With HSE, we obtain for a neutral Hf monovacancy (VHf) in HfZr3Sb2P2 (P3m1, trigonal) (32-atom supercell, elemental reference states) (remark: doubtful: it includes the strain energy of another functional's geometry) a formation energy of 3.6 eV.
With TM, we obtain for a neutral Ru monovacancy (VRu) (8-fold site) in Nb2Ru3Al (P4/mmm, tetragonal) (24-atom supercell, elemental reference states) (remark: doubtful: it includes the strain energy of another functional's geometry) a formation energy of 1.6 eV.
With r2SCAN+SOC, we obtain for SrIr2B2 (Fddd, orthorhombic) a density of states within about 0.4 eV of the Fermi level of 0.178 states/eV per atom.
Calculations on a substitutional Pt impurity at the Ni site (PtNi) in Pd7Ni (Fm-3m, cubic) (1 in every 4 substituted) with GGA-PBEsol yield a density of states within about 0.4 eV of the Fermi level of 1.635 states/eV per atom, a spin polarisation near the Fermi level of -22.32 % and a largest spin moment on one atom of 0.958 μB.
With r²SCAN, we obtain for a neutral Rh monovacancy (VRh) (14-fold site) in CrRh4Ga3 (R-3m, rhombohedral) (supercell size: 32 atoms) a mean outward shift of the defect site's first shell of neighbours of -0.026 Å and a largest shift of a host atom of 0.125 Å.
Calculations on RuPt (P4/nmm, tetragonal) with BEEF-vdW yield a density of states within about 0.4 eV of the Fermi level of 0.986 states/eV per atom.
With optPBE-vdW, we obtain for a substitutional N impurity at the C site (NC) (site 3 of 3) in Ti5RuAlC3 (R3m, rhombohedral) (1 in every 12 substituted) (remark: doubtful: it includes the strain energy of another functional's geometry) a substitution energy of -2.0 eV.
In the lab, Mg2Ge (Fm-3m) shows a band gap of 0.57 eV (0 K, indirect). Calculations on Mg2Ge (P-62m) with HSE yield a calculated band gap of 0.0 eV.
Calculations on the (10-10) surface of NaRhS2 (P-3m1, trigonal) (d_slab = 9.3 Å) with rev-vdW-DF2 (remark: doubtful: the gap is so narrow that the bands may be crossed or inverted) yield a calculated smallest direct gap of 0.101 eV.
Calculations on a (110) surface slab of VPd2Cu (approximately 8 Å thick) with SG4 yield a work function of 4.6 eV.
Calculations on Y3NiSn5 (P-62m, hexagonal) with MACE-MPA-0 (machine-learned potential) (remark: doubtful: the cell is unstable against strain in DFT) yield a bulk modulus of 63 GPa.
With sX-LDA, we obtain for the (110) surface of half-Heusler lithium magnesium nitride (d_slab = 8.8 Å) an ionization potential of 4.6 eV.
With HISS, we obtain for Al substituting for Ta in AlB2-type TaB2 (P6/mmm) (5.56% Al) a density of states within about 0.4 eV of the Fermi level of 0.260 states/eV per atom.
With r²SCAN, we obtain for the (110) surface of TaNb9 (P4/mmm, tetragonal) (d_slab = 6.9 Å) a mean distance to the nearest neighbour of 2.796 Å, a distance between the film's outermost nuclei of 4.610 Å and a shortest distance between two atoms of 2.752 Å.
Calculations on a (001) film of Nb2Ru (about 10 Å thick) with GGA-PBEsol yield a calculated band gap of 0.0 eV.
With GGA-PBEsol, we obtain for calcium ruthenium trioxide (R-3c, rhombohedral) a density of states within about 0.2 eV of the Fermi level of 0.796 states/eV per atom, a shear modulus (Hill average) of 46.15 GPa, a Young's modulus (Hill average) of 126.7 GPa, an elastic constant C11 of 300.1 GPa, an elastic constant C12 of 159.3 GPa and an elastic constant C13 of 110.1 GPa.